Computed values

## cyclo[C(C(CH3)2)CHCHC(CH3)CHCH] adsorbed on Ru(0001)
RPBE//rev-vdW-DF2 results
remark: the same calculation in rev-vdW-DF2 missed its lab check
formation energy (against CH4(g) and H2(g)): 9.96 eV

## MoCp(CO) adsorbed on Mo(321)
rev-vdW-DF2 results
remark: this method missed its lab check
formation energy (against Mo(s), CH4(g), H2O(g) and H2(g)): 3.83 eV

## single O2 molecule in an interstitial position in amorphous InGaZnO4 cooled from the melt at 3 K/ps, EF = E_CBM, with respect to O2(g), site bordering a void, geometry at charge 0: spin-triplet O2, both O atoms without metal bonds
DD-PBE0 results
remark: a learned potential made the glass; not checked against measurements, and a related check on crystals missed; without dispersion; one site in one model
formation energy (charge 0): 0.89 eV
formation energy (charge -1): -0.12 eV
formation energy (charge -2): -0.87 eV